First-principles data

| formula | space group | system | theory | remark | result |
|---|---|---|---|---|---|
| CuAu-I ordered As<sub>2</sub>GaIn | - | beryllium-sulfur pair (Be<sub>Ga</sub>–S<sub>As</sub>), In and Ga in alternate (001) planes (the real alloy is mostly random), charge 0, Cs symmetry, local vibrational mode: the 3rd highest of 3 | HSE06 at r²SCAN's lattice | - | harmonic wavenumber (64-site cell, one k-point) 341 cm-1 |
| layered hexagonal GaN alloyed with Zn and Hf (8.33% and 8.33% of the cation sublattice, respectively), flat layers imposed | - | epitaxially strained to the (0001) plane of the wurtzite phase at +2% biaxial strain, single Ga<sub>40</sub>Zn<sub>4</sub>Hf<sub>4</sub>N<sub>48</sub> SQS | GGA-PBEsol | not checked against measurements | energy relative to the wurtzite film 340.8 meV per formula unit |
| diamond-cubic Ge | - | substitutional copper atom (Cu<sub>Ge</sub>), at the measured lattice, charge 0, spin 1/2, about Cs symmetry, nucleus: Ge with 4 Ge at 2.45 to 2.46 Å, 3.99 Å from the atom with the most spin, mean of 2 alike | HSE06 hybrid DFT | probably depends on the cell's size; sensitive to the k-mesh; rough, as it's sensitive to the k-mesh; the isotropic part lacks core polarization | isotropic ⁷³Ge hyperfine coupling a -4.27 MHz; axial ⁷³Ge hyperfine coupling b (A∥ = a + 2b) -2.53 MHz |
| zinc-blende ZnS | F-43m | interstitial H, net spin 1 μB at charge 0 and 0 μB at charge -1 | r2SCAN meta-GGA | one charge is never the lowest (negative U); such barriers missed their lab check, and real ones can be far lower | classical capture barrier from the configuration-coordinate curves (electron capture at charge 0) 0.18 eV; Marcus capture barrier (electron capture at charge 0) 0.12 eV; Marcus capture barrier (hole capture at charge -1) 0.05 eV |
| Cu | #225 | freestanding 1.24 nm thick membrane with (111) surface orientation, made, slab of 6 atomic layers, ordered Cl adlayer (9 atoms/nm²) on the top surface | r2SCAN meta-GGA | not checked against measurements; the adsorbed atoms are so close that they probably repel and overlap | adsorption energy per Cl atom (against ½ Cl2, negative if bound, without zero-point energy) -0.94 eV |
| β-Si<sub>3</sub>N<sub>4</sub>(0001) surface with 6.0 NH<sub>2</sub> groups and 6.0 NH groups per nm² | - | etch step (*N)2(*NH)Si(OCH3) + H2O(g) → (*N)2(*NH)Si(OH) + CH3OH(g) (H2O replacing OCH3), computational cell spanning 1.50 nm² in the surface plane | RPBE//r²SCAN+rVV10 | not checked against measurements | adsorption energy before reaction (negative if bound) -0.13 eV; reaction energy (from the separated reactants to the separated products) -0.49 eV; reaction energy (from the separated reactants to the adsorbed products, before desorption) -0.62 eV; desorption energy of the gaseous product 0.12 eV |
| Mo(110) covered by half a monolayer of O in 3-fold hollow sites with (2×1) periodicity | - | band of the skeletal bend at N bonded to two C and two Mo (mixed with the symmetric Mo-N stretch of N bonded to two C and two Mo; rock of CH3 bonded to N; the higher in wavenumber of 2 such; one mode per cell) at the reacting site after the step SiMe3(NMe2) → SiMe3* + NMe2*, cell covering 1.1 square nanometres | rev-vdW-DF2 | not checked against measurements; the product may have lower forms | infrared intensity (per cell, field normal to the surface) 0.2 km/mol |
| symmetric Σ5 [001] tilt grain boundary on the (210) plane of CsCl-type NiAl containing Co in place of Al | - | number of solute atoms per unit GB area = 1.36 nm⁻² | GGA-PBEsol | not checked against measurements | segregation energy from the same sort of site in bulk NiAl (negative if bound) (most stable site) -0.35 eV |
| amorphous In-Ga mixed oxide with a molar In-to-Ga ratio of 1:5 | - | metal atom (of those within 4 Å) whose 1s level changes most at interstitial H (charge +1) | LAK on r²SCAN geometries | such values missed their lab check, which had only other elements; a learned potential made the glass; some sites include a lasting rearrangement of the glass | size of the quadrupole coupling C_Q of ¹¹⁵In (mean over 8 sites where that is In) 245 MHz; size of the quadrupole coupling C_Q of ¹¹⁵In (lowest of 8 sites where that is In) 188 MHz; size of the quadrupole coupling C_Q of ¹¹⁵In (highest of 8 sites where that is In) 355 MHz; scatter (1σ) of the size of the quadrupole coupling C_Q of ¹¹⁵In (over 8 sites where that is In) 55 MHz; size of the quadrupole coupling C_Q of ¹¹⁵In (mean over the 3 sites where it's bonded to 5 O) 223 MHz; size of the quadrupole coupling C_Q of ¹¹⁵In (mean over the 5 sites where it's bonded to 6 O) 258 MHz |
| gaseous BCl3(NMe3) | - | name: trichloro(trimethylamine)boron | CCSD(T)//ωB97X-D3(BJ) | not checked against measurements; the ion is at best metastable | anion vertical detachment energy (the anion is in loosely held pieces) 1.86 eV |
| amorphous In-Ga oxide (In:Ga = 2:1) | - | Ga atom (bonded to 4 O; 2.64 Å from the defect) at interstitial H (charge +1; as a hydroxyl; nearest metals In at 2.5 Å, In at 2.6 Å, Ga at 2.6 Å, In at 3.0 Å and In at 3.3 Å) | HSE06 on r²SCAN geometries | such values missed their lab check; a learned potential made the glass | quadrupole coupling C_Q of ⁷¹Ga 6.0 MHz |
| gaseous B(SiH3) | - | name: (silyl)boron | binary-encounter-Bethe (BEB) theory on G0W0 levels//ωB97X-D3(BJ) | not checked against measurements; a structure keeps a stray imaginary mode | total electron-impact ionization cross section at 10 eV 0.351 Å²; total electron-impact ionization cross section at 12 eV 0.835 Å²; total electron-impact ionization cross section at 15 eV 1.83 Å²; total electron-impact ionization cross section at 20 eV 3.70 Å²; total electron-impact ionization cross section at 30 eV 5.99 Å²; total electron-impact ionization cross section at 50 eV 7.24 Å² |
| gaseous Co(CO)(NO)(py) | - | name: carbonyl(nitrosyl)(pyridine)cobalt | ωB97M-V//ωB97X-D3(BJ) | not checked against measurements; spin-contaminated | vertical ionization energy 6.48 eV; adiabatic ionization energy 6.20 eV; vertical electron affinity 0.54 eV; adiabatic electron affinity 0.90 eV; anion vertical detachment energy 1.10 eV |
| perovskite SrZrO<sub>3</sub> supercell of 8 formula units with 2 Sr replaced by Gd and another 1 Sr removed | - | min-energy config. found, stress = 0, SG Pm | GGA-PBEsol | not checked against measurements; 4f levels left out | calculated band gap 3.8 eV |
| 4H-CSi | - | boron-gallium pair (B<sub>Si</sub>–Ga<sub>Si</sub>), 4H polytype, charge -1, spin 1/2, on the hexagonal site of Si and the hexagonal site of Si, about C1 symmetry, nucleus: C with 4 Si at 1.88 to 1.89 Å, 2.96 Å from the atom with the most spin | DD-PBE0 on HSE06 geometries | - | isotropic ¹³C hyperfine coupling a 7.11 MHz; axial ¹³C hyperfine coupling b (A∥ = a + 2b) 6.81 MHz; net spin on the atom (in its Voronoi cell) 0.059 electrons |
| OH-terminated monoclinic HfO<sub>2</sub>(001) (7.6 bridging OH nm⁻²) | - | band of the Hf-Cl stretch of Cl bonded to Hf (the lower in wavenumber of 2 such; one mode per cell) at the reacting site before the step O-H* + O-HfCl3* → (O)2HfCl2* + HCl (earlier: HfCl4 binds at O-H and loses Cl as HCl; one surface proton had also moved), cell covering 1.1 square nanometres | r²SCAN+rVV10 | such values missed their lab check in r2SCAN+rVV10; less sure, as it couples to atoms that were held | harmonic wavenumber 309 cm-1; harmonic wavenumber with D in place of H 308 cm-1 |
| hydroxylated bixbyite In2O3(111), with 3.4 bridging OH per nm² | - | surface O atom (bonded to H and In, and to In of the adsorbate; 0.8 Å above the adsorbate-free surface's top heavy atom) beside the adsorbed product of the step O-InMe2* + H2O2 → O-InMe(OMe)* + H2O (earlier: InMe3 binds at O-H and loses Me as CH4), coverage 0.56 per nm² | PBEsol ΔSCF on r²SCAN+rVV10 geometries | its lab check passed, but had no case like this; the product may have lower forms | core-level O 1s binding energy (from the vacuum level of the adsorbate-free surface, calibrated to one measured line) 535.94 eV; core-level O 1s binding-energy shift (relative to the substrate's own line) 1.89 eV |
| Ni3Si | Pm-3m | L12 structure, in tension along [110], other stresses relaxed | r2SCAN meta-GGA | not checked against measurements; in r2SCAN an instability sets in before the peak | engineering tensile strain at the peak stress 9.3 % |
| gaseous CrBr2 | - | name: chromium dibromide | G0W0@ωB97X-D3(BJ)//ωB97X-D3(BJ) | not checked against measurements | binding energy of occupied level 1 (counted from the highest, with levels of like energy grouped) 9.8 eV; binding energy of occupied level 2 (counted from the highest, with levels of like energy grouped) 10.3 eV; binding energy of occupied level 3 (counted from the highest, with levels of like energy grouped) 10.8 eV; binding energy of occupied level 4 (counted from the highest, with levels of like energy grouped) 10.9 eV; binding energy of occupied level 5 (counted from the highest, with levels of like energy grouped) 11.0 eV; binding energy of occupied level 6 (counted from the highest, with levels of like energy grouped) 11.0 eV |
| the aqueous cleavage of the Si-O bond of Si(OH)2F-OSiH3 (a cluster model of SiO2) by H3PO4 | - | 1 further explicit water, etchant at 1 mol/L, associative path | ωB97M-V/SMD//B3LYP-D4 | this method missed its lab check; the change with temperature is unreliable | Gibbs energy barrier at 80 °C (largest rise from the reactants or any minimum reached first) 69.1 kJ/mol; log10 of the Eyring rate per bond in s⁻¹ (80 °C, 1 mol/L of etchant) 2.7; Gibbs energy barrier at 160 °C (largest rise from the reactants or any minimum reached first) 85.7 kJ/mol; log10 of the Eyring rate per bond in s⁻¹ (160 °C, 1 mol/L of etchant) 2.6 |
| sapphire (Al<sub>2</sub>O<sub>3</sub>) | - | nitrogen interstitial defect (N<sub>i</sub>), spin-polarized, total moment 0 μB at charge state +3 and 1 μB at charge state +2 | HISS | the same atoms are lower as another defect; the carrier changes its orbital on the way; such barriers missed their lab check, and real ones can be far lower | classical capture barrier from the configuration-coordinate curves (hole capture at charge +2) 0.17 eV |
| monoclinic ZrO2 | P21/c | Si on Zr's site next to Ti on Zr's site, charge +1, spin 1/2, about C1 symmetry, nucleus: Zr with 7 O at 2.02 to 2.46 Å, 2.12 Å from the atom with the most spin | DD-PBE0 on HSE06 geometries | a lower, rearranged state exists; the isotropic part lacks core polarization | axial ⁹¹Zr hyperfine coupling b (A∥ = a + 2b) 0.67 MHz |
| reaction PtCl2(CO)2* → PtCl2(CO)* + CO* on Si-terminated PtSi(011) (axes b < a < c) precovered with 3.8 CH3 per nm² | - | 1.58 nm² of surface per periodic cell | rev-vdW-DF2 | this method missed its lab check on clean surfaces' barriers; only an estimate, as no saddle converged; further bonds break past the saddle | energy of the transition state relative to the gas-phase reactant -1.53 eV |
| A-La<sub>2</sub>O<sub>3</sub> | - | substitutional titanium impurity at the lanthanum site (Ti<sub>La</sub>), spin state with total moment 1 μB for defect charge 0 and 0 μB for defect charge -1, metastable form of the defect at charge 0 | DD-r²SCAN | the spin is unsure; a lower electronic state was found; such values missed their lab check | relaxation energy (charge 0, from the geometry of charge -1) 1.19 eV; relaxation energy (charge -1, from the geometry of charge 0) 1.56 eV |